DFT results

## BaLa₂Ta₂N₆ [I4/mmm]
r²SCAN results
per-atom electron population of the occupied Ba(5p) states: 5.9
occupied Ba 5p band centre relative to EF: -12.22 eV
per-atom electron population of the occupied La(5d) states: 1.3
occupied La 5d band centre relative to EF: -3.05 eV
per-atom electron population of the occupied La(4f) states: 0.2
occupied La 4f band centre relative to EF: -2.21 eV

## AgUNbO6 [P-31c]
r²SCAN shifted to the HSE06 gap results
RI (long-wavelength limit): 2.26
high-frequency dielectric constant ε∞: 5.12
refractive index at 589 nm: 2.38
birefringence Δn at long wavelengths: 0.262
optical birefringence at 589 nm: 0.299
νd: 12

## CoGe13Si17P [P1]
r²SCAN results
per-atom electron population of the occupied Co(3d) states: 7.8
normalized first moment of the occupied Co 3d projected density of states about the VBM: -2.18 eV
per-atom electron population of the occupied Ge(4s) states: 1.3
normalized first moment of the occupied Ge 4s projected density of states about the VBM: -9.28 eV
per-atom electron population of the occupied Ge(4p) states: 2.7
normalized first moment of the occupied Ge 4p projected density of states about the VBM: -3.70 eV

## Mg₃RhCu₂ [P3̄m1]
r²SCAN results
intraband plasma frequency: 6.76 eV
root mean square (RMS) electron velocity on the Fermi surface: 8.36 ×10⁵ m/s
interconnect figure of merit ρλ: 9.18 ×10⁻¹⁶ Ω m²
minimum unscreened plasma frequency: 6.75 eV
maximum plasma frequency: 6.79 eV
ρ × λ (best axis): 9.17 ×10⁻¹⁶ Ω m²

## LaMnAl4 [Cmcm]
r²SCAN results
magnitude of the Mn quadrupole coupling constant: 24.8 MHz
highest NQR transition frequency for Mn: 7.42 MHz

## Ba₂IrPt₃Sb₄ [P4̄m2]
r²SCAN results
unscreened Drude ħω_p: 4.10 eV
unscreened plasma energy (minimum over polarisation directions): 1.86 eV
lowest-energy plasmon: 12.52 eV
plasmonic figure of merit −ε′/ε″ at 633 nm: 0.20
total solar absorptance of an opaque surface: 46 %
light transmittance τv of a 10 nm layer: 38 %

## Mg₄Pt₂AlGe [P6̄m2]
r²SCAN results
L* (CIELAB colour): 78
CIE a*: 1
yellowness (b*): 6
CIE 1976 a,b chroma: 6

## Ti₃RhN [Cmcm]
r²SCAN results
mean atomic volume: 13.4 Å^3/atom

## La10In3Te3 [P-62m]
r²SCAN results
ρλ product along the least favorable axis: 54.6 ×10⁻¹⁶ Ω m²
degree of spin polarization of the current: 15 %

## Pd₃CuTe [P2₁/m]
r²SCAN results
average Bader volume of Pd: 16.3 Å3
average Bader volume of Cu: 11.6 Å3
average Bader volume of Te: 19.0 Å3

## Y₃Co₂ [Pnnm]
r²SCAN results
distance between nearest cobalt atoms: 2.26 angstrom
minimum Y–Co interatomic distance: 2.79 angstrom

## K₂SiS₄ [C2/m]
r²SCAN+rVV10 results
E_hull: 2 meV/atom
cohesive energy Ec: 3.83 eV per atom
density: 2.15 g cm⁻³

## ZrVO₄ [I4₁md]
r²SCAN+U results
net magnetic moment μ: 0.17 Bohr magnetons per atom

## AgGa₆Al₅ [C2/m]
r²SCAN results
per-atom electron population of the occupied Al(3p) states: 1.9
occupied Al 3p band centre relative to EF: -4.71 eV

## (NO2)OsF6 [Cmmm]
r²SCAN+rVV10 results
per-atom electron population of the occupied Os(5d) states: 4.9
normalized first moment of the occupied Os 5d projected density of states about the VBM: -4.32 eV
per-atom electron population of the occupied N(2p) states: 2.2
normalized first moment of the occupied N 2p projected density of states about the VBM: -11.81 eV
per-atom electron population of the occupied O(2p) states: 3.5
normalized first moment of the occupied O 2p projected density of states about the VBM: -8.28 eV

## Sr₄Ga₃Si [Pmm2]
r²SCAN results
shear elastic modulus: 22.1 GPa
elastic modulus (E): 54.7 GPa
Poisson ratio: 0.24
density: 4.02 g cm⁻³
bulk modulus B: 34.6 GPa
AU: 0.68

## Sc5Co2Zn [I4/mcm]
r²SCAN results
N_3d(EF) of Sc in states/(eV·Sc atom): 0.67
N_3d(EF) of Co in states/(eV·Co atom): 0.41
N_3d(EF) of Zn in states/(eV·Zn atom): 0.008

## Mn₂RuN [R3m]
r²SCAN results
Ru-site Vzz: 3.20 ×10²¹ V/m²
ruthenium electric field gradient (EFG) asymmetry parameter: 0.85
magnitude of the Ru quadrupole coupling constant: 35.6 MHz
highest NQR transition frequency for Ru: 9.65 MHz
N-site Vzz: -0.82 ×10²¹ V/m²
nitrogen electric field gradient (EFG) asymmetry parameter: 0.44

## YAu₂In₃ [Pmc2₁]
r²SCAN results
R at λ = 450 nm: 67 %
R at λ = 550 nm: 68 %
R at λ = 633 nm: 68 %
R at λ = 650 nm: 68 %

## ordered LaAu₂Ga₁.₅Al₀.₅ [P4̄m2]
r²SCAN results
spectral width of the indefinite-permittivity range: 0.00 eV
mean ε2 over 800–2500 nm (interband only, no Drude term): 30

## Th₅AsS₄ [Immm]
r²SCAN results
occupied As 4p band centre relative to EF: -3.41 eV
per-atom electron population of the occupied S(3p) states: 4.3
occupied S 3p band centre relative to EF: -5.35 eV

## Sc6Mg2C [Fm-3m]
r²SCAN results
Js: 0.034 T
spin polarisation at the Fermi level: -42 %

## Sc₄RuZn [P4/mmm]
r²SCAN results
d ln μ/d ln V of the magnetic moment μ: -3.45
bulk modulus B: 74.9 GPa

## SrSc₂Pt₃ [P4/mmm]
r²SCAN results
shear elastic modulus: 37.1 GPa
elastic modulus (E): 99.4 GPa
Poisson ratio: 0.34
density: 10.6 g cm⁻³
bulk modulus B: 104 GPa
AU: 0.30

## Sc₄TiIn₃ [I4/mmm]
r²SCAN results
minimum Sc–In interatomic distance: 3.01 angstrom
minimum Sc–Ti interatomic distance: 3.06 angstrom

## Ti₆Sb₂P [P6̄2m]
r²SCAN results
minimum Ti–P interatomic distance: 2.46 angstrom
minimum Ti–Sb interatomic distance: 2.77 angstrom

## Ba₃Ga₃Si₂ [Cmcm]
r²SCAN results
C_abs/V of a small sphere in water (400–700 nm): 15 μm²/μm³
C_abs/V of a small sphere in water (700–1350 nm): 6.0 μm²/μm³

## MnSbS2 [P2/c]
r²SCAN results
density of states at the Fermi level with spin-orbit coupling: 0.27 per eV per atom

## Zr3NiIr2Ga3 [P-62m]
r²SCAN results
intraband plasma frequency: 1.95 eV
root mean square (RMS) electron velocity on the Fermi surface: 2.54 ×10⁵ m/s
interconnect figure of merit ρλ: 39.0 ×10⁻¹⁶ Ω m²
minimum unscreened plasma frequency: 0.93 eV
maximum plasma frequency: 3.11 eV
ρ × λ (best axis): 17.1 ×10⁻¹⁶ Ω m²

## GdTl₃ [Pm3̄m]
r²SCAN results
maximum integrated spin magnetization within an atomic sphere: 7.23 μ_B

## RaLa₂MnS₅ [I4/mcm]
r²SCAN with spin–orbit coupling results
MAE density: 0.071 MJ/m³
E_MAE: 0.098 meV per magnetic atom

## ScHfRuRh [F4̄3m]
r²SCAN results
density of states at the Fermi level with spin-orbit coupling: 0.26 per eV per atom
cohesive energy including spin-orbit coupling: 6.28 eV per atom